Calculations on PtAg2Au2 [P-1] with DFT (r2SCAN) yield a Pt–Pt nearest-neighbor distance of 2.77 Å, a closest Pt–Au contact distance of 2.79 Å, a closest Ag–Au contact distance of 2.81 Å and a closest Pt–Ag contact distance of 2.85 Å.

With DFT (r2SCAN), we obtain for WSr3O5Cl2 [Cmcm] a closest W–O contact distance of 1.74 Å, a closest Sr–O contact distance of 2.46 Å and a closest Sr–Cl contact distance of 3.04 Å.

With DFT (r2SCAN), we obtain for Ti8C5O3 [R-3m] a closest Ti–C contact distance of 2.09 Å and a closest Ti–O contact distance of 2.20 Å.

With r2SCAN+rVV10, we obtain for C7H16AgN3O4 [P-1] a closest N–H contact distance of 1.02 Å, a closest C–H contact distance of 1.09 Å, a closest O–N contact distance of 1.25 Å, a closest C–O contact distance of 1.42 Å and a closest Ag–N contact distance of 2.12 Å.

Calculations on Al2Fr2Sb2O7 [P-3m1] with DFT (r2SCAN) yield a closest Al–O contact distance of 1.71 Å, a closest Sb–O contact distance of 1.96 Å and a closest Fr–O contact distance of 3.16 Å.

Calculations on VCs2F4 [I4/mmm] with r2SCAN+U yield a closest V–F contact distance of 2.08 Å and a closest Cs–F contact distance of 3.02 Å.

With DFT (r2SCAN), we obtain for Ag3Sc5 [P4/mmm] a closest Sc–Ag contact distance of 2.93 Å.

With DFT (r2SCAN), we obtain for Zn3Al [P4/mmm] a Zn–Zn nearest-neighbor distance of 2.73 Å and an Al–Al nearest-neighbor distance of 2.76 Å.

With DFT (r2SCAN), we obtain for Zn10Ni2Sc [Cmcm] a closest Ni–Zn contact distance of 2.44 Å and a closest Sc–Zn contact distance of 2.94 Å.

With DFT (r2SCAN), we obtain for Gd2PtAl4Ge2 [I4/mmm] a closest Pt–Al contact distance of 2.52 Å, a closest Al–Ge contact distance of 2.77 Å and a closest Gd–Ge contact distance of 2.98 Å.

With r2SCAN+U, we obtain for K2NpP2O8 [P-3] a closest P–O contact distance of 1.51 Å, a closest Np–O contact distance of 2.25 Å and a closest K–O contact distance of 2.62 Å.

With r2SCAN+U, we obtain for CsK2MnP2O8 [C2/m] a closest P–O contact distance of 1.52 Å, a closest Mn–O contact distance of 1.94 Å, a closest K–O contact distance of 2.76 Å and a closest Cs–O contact distance of 3.07 Å.

Calculations on Ba3Al5 [P63/mmc] with DFT (r2SCAN) yield an Al–Al nearest-neighbor distance of 2.72 Å and a closest Ba–Al contact distance of 3.49 Å.

Calculations on AuAgP4 [Cmmm] with DFT (r2SCAN) yield a P–P nearest-neighbor distance of 2.18 Å, a closest Au–P contact distance of 2.45 Å and a closest Ag–P contact distance of 2.60 Å.

With DFT (r2SCAN), we obtain for ZnAg4Ba5 [P4/mmm] a closest Ba–Zn contact distance of 3.52 Å and a closest Ba–Ag contact distance of 3.53 Å.

With DFT (r2SCAN), we obtain for YCr2Si2 [I4/mmm] a Si–Si nearest-neighbor distance of 2.39 Å, a closest Cr–Si contact distance of 2.48 Å and a closest Y–Si contact distance of 3.06 Å.